Au on Al's site in wurtzite AlN (P63mc) (charge -1, spin 1/2, about C3v symmetry, nucleus: N with 4 Al at 1.91 Å, 3.05 Å from the atom with the most spin) was studied in HSE06, where its isotropic hyperfine parameter A_iso of ¹⁴N equals 10.0 MHz, its axial part b of the ¹⁴N hyperfine interaction (A∥ = a_iso + 2b) equals 1.96 MHz, its e²Qq/h (¹⁴N) equals 0.21 MHz, its ηQ equals 0.00, its net unpaired spin inside the atomic Voronoi polyhedron equals 0.040 electrons and its atomic s spin population ρs (PAW sphere) equals 0.004 electrons.